Computed values

formula & space group & functional & remark & maximum dynamically screened moment of a d shell in the paramagnetic state [μ_B] & max. d-shell μ_inst [μ_B] \\
\hline
trigonal Pt2VTe6 & P-3m1 & PBEsol+DMFT & - & 2.327 & 2.729 \\
LiFeC2O6 & R-3 & PBEsol+DMFT & not the ground state & 4.725 & 4.750 \\